amorphous Si3N4 with NH2 and NH surface densities of 4.3 and 4.3 nm⁻², respectively, F atom (bonded to W, and to Si of the surface) of intact adsorbed WF6, surface coverage 0.86 nm⁻²; r2SCAN+rVV10 (remark: one small patch, and a learned potential made the glass; the surface is metastable, as it has a lower form; partly dissociated, with a bond stretched by over 18%); F–W bond length 2.27 Å; F(adsorbate)-Si(surface) bond distance 1.81 Å; height h above the top non-H atom of the adsorbate-free slab -0.2 Å
rearranged bare monoclinic HfO2(001) after adsorption of 11.4 HCl/nm², 1.05 nm² supercell; r2SCAN+rVV10 (remark: a rebuilt layer, which a real surface needn't reach); mean Bader charge of added H bonded to 1 O 0.63 e; average H–O distance for added H with 1 bonded O neighbours 0.975 Å
Mg,O-codoped wurtzite AlN with 8.33% of the cation sites occupied by Mg and 8.33% of the anion sites by O, cell and ions relaxed to zero stress, one Al44Mg4N44O4 SQS cell, single ferroelectric domain; DFT (r2SCAN) (remark: the same calculation in r2SCAN+rVV10 missed its lab check); 33 component of the piezoelectric strain tensor d 5.9 pm/V; 31 component of the piezoelectric strain tensor d -2.4 pm/V; 15 component of the piezoelectric strain tensor d -2.7 pm/V; film piezoelectric modulus d33,f under substrate clamping, along c 4.45 pm/V
CO adsorbed on the O-precovered (12.1 nm⁻²), Si-terminated (112) surface of tetragonal MoSi2, supercell area of 1.24 nm²; rev-vdW-DF2 (remark: the surface itself rearranges; the layer has a lower arrangement that the search missed; may include a further rebuilding of the surface); Bader net charge Q_ads -0.37 e; work-function difference between the surface with and without the adsorbate 0.12 eV; maximum harmonic vibrational wavenumber of the adsorbate 1925 cm-1
a-Rh65Al35, amorphized by a melt-quench cycle; DFT-PBEsol (remark: a learned potential made the glass); ρ 9.14 g/cm³
TiBr3(ads) → TiBr2(ads) + Br(ads) on Al-terminated Al3Ti(110); r2SCAN+rVV10//rev-vdW-DF2 (remark: this method puts whole depositions too far uphill; may include the slab's own magnetism; the program warned about an electronic state); Δ_rE for separately adsorbed species 0.20 eV
gaseous SiHI⁻, doublet, anion of: iodosilylene; ωB97X-D3(BJ); harmonic wavenumber of normal mode 1 of 3 in order of increasing frequency 270 cm-1; harmonic wavenumber of normal mode 2 of 3 in order of increasing frequency 687 cm-1; harmonic wavenumber of normal mode 3 of 3 in order of increasing frequency 1956 cm-1
diffusion of the pair of substitutional Cr and a vacancy on Al sites along the (10-14) twin boundary in corundum Al2O3, in the -3 charge state; DD-PBE0 (remark: not checked against measurements; no finite-size charge correction; the two grains differ in potential); [-12-10] migration barrier 2.53 eV; [-2021] migration barrier 2.43 eV; lowest activation energy for migration along the boundary minus that in the bulk -0.60 eV